Calculated properties

Within r2SCAN+rVV10, the band of the Al-O stretch of OH bonded to two Al (mixed with the motion of the slab's own bonds; 3 modes per cell) at the reacting site after the step O-H* + HfCl4 → O-HfCl3* + HCl on OH-terminated α-Al2O3(0001) with 15.3 bridging OH nm⁻² (slab model with a cell area of 1.4 nm²) (remark: the product may have lower forms) is found to have a mean length of the stretching bonds of 1.800 Å and a Cartesian force constant between the bond's two atoms (along the bond) of 12.0 eV/Å².
Within PBEsol, the band of the Si-O stretch of OH bonded to Si (mixed with the motion of the slab's own bonds; the lower in wavenumber of 2 such; one mode per cell) at the reacting site before the step O-SiHCl2* + H2O → O-SiHCl(OH)* + HCl (earlier: SiHCl3 binds at O-H and loses Cl as HCl) on a-SiO2 terminated by OH at an areal density of 4.1 nm⁻² (slab model with a cell area of 1.5 nm²) (remark: one small patch, and a learned potential made the glass) is found to have a mean length of the stretching bonds of 1.637 Å.
Within PBEsol, the band of the symmetric C-H stretch of CH2 bonded to two C (mixed with the symmetric C-H stretch of CH3 bonded to C; one mode per cell) at the reacting site after the step N-H* + Si(nPr)Cl3 → N-Si(nPr)Cl2* + HCl on β-Si3N4(0001) with 6.0 NH2/nm² and 6.0 NH/nm² (slab model with a cell area of 1.5 nm²) (remark: the product may have lower forms) is found to have a mean length of the stretching bonds of 1.107 Å.
The band of the antisymmetric Si-H stretch of SiH2 bonded to two Si (one mode per cell) at the reacting site after the step SiH2(g) → SiH2* (at the two atoms of one dimer (bare Si and bare Si)) on clean Si(001)-2×1 (2.4 nm² cell) was studied in PBEsol (remark: the product may have lower forms), where its mean length of the stretching bonds equals 1.499 Å.
The band of the Hf-Cl stretch of Cl bonded to Hf (one mode per cell) at the reacting site before the step (O)2HfCl2* + H2O → (O)2HfCl(OH)* + HCl (earlier: HfCl4 binds at O-H and loses Cl as HCl, then the grafted group loses Cl as HCl to another O-H) on hydroxylated (-111) face of monoclinic-phase HfO2 with singly coordinated OH at 2.3 nm⁻² and bridging OH at 2.3 nm⁻² (slab model with a cell area of 1.3 nm²) was studied in rev-vdW-DF2, where its mean length of the stretching bonds equals 2.352 Å.
Within PBEsol, the band of the antisymmetric Ge-H stretch of GeH3 bonded to Ge (2 modes per cell) at the reacting site before the step GeH3* → GeH* + H2(g) (at the two atoms of one dimer (Ge-GeH3 and Ge-H)) on otherwise H-terminated Ge(001)-2×1 (slab model with a cell area of 2.6 nm²) is found to have a mean length of the stretching bonds of 1.537 Å.
The band of the O-H stretch of OH bonded to Hf and In (one mode per cell) at the reacting site after the step O-H* + HfCl4 → O-HfCl3* + HCl on hydroxyl-terminated bixbyite In2O3(111) with 3.4 bridging OH groups per square nanometer (slab model with a cell area of 1.8 nm²) was studied in PBEsol (remark: the product may have lower forms), where its mean length of the stretching bonds equals 0.978 Å.
Within rev-vdW-DF2, the band of the O-H stretch of weakly hydrogen-bonded OH bonded to Al (the lower in wavenumber of 2 such; 5 modes per cell) on AlN(0001) with a full mixed monolayer on the first-layer Al atoms (75% OH, 25% H2O) (slab model with a cell area of 1.0 nm²) (remark: the slab has an unscreened polarization field) is found to have a mean length of the stretching bonds of 0.979 Å.
The band of the antisymmetric Mo-O stretch of O bonded to three Mo (the lower in wavenumber of 2 such; 8 modes per cell) on Mo(110), with half a layer of O in threefold hollows (2×1) (slab model with a cell area of 1.1 nm²) was studied in rev-vdW-DF2, where its mean length of the stretching bonds equals 2.052 Å.
Within rev-vdW-DF2, the band of the Hf-Cl stretch of Cl bonded to Hf (the higher in wavenumber of 2 such; one mode per cell) at the reacting site after the step HfCl4 → HfCl3* + Cl* on bare GaAs(110) (slab model with a cell area of 1.4 nm²) (remark: the product may have lower forms) is found to have a mean length of the stretching bonds of 2.296 Å.
The band of the antisymmetric Si-C stretch of CH3 bonded to Si (mixed with the rock of CH3 bonded to Si; one mode per cell) at the reacting site after the step O-H* + SiMe3(NMe2) → O-SiMe3* + HNMe2 on hydroxylated wurtzite ZnO(0001) slab carrying 5.6 bridging OH groups per square nanometer (slab model with a cell area of 1.1 nm²) was studied in rev-vdW-DF2 (remark: the slab has an unscreened polarization field; the product may have lower forms), where its mean length of the stretching bonds equals 1.889 Å.
The band of the antisymmetric Si-C stretch of CH3 bonded to Si (mixed with the rock of CH3 bonded to Si; 2 modes per cell) at the reacting site after the step Si-H* + SiMe3(NMe2) → Si-SiMe3* + HNMe2 on (0001) face of 4H-SiC with each surface silicon capped by a single hydrogen atom (slab model with a cell area of 1.0 nm²) was studied in r2SCAN+rVV10 (remark: the product may have lower forms), where its mean length of the stretching bonds equals 1.882 Å, its Cartesian force constant between the bond's two atoms (along the bond) equals 13.3 eV/Å² and its share of the named motion in the band equals 58 %.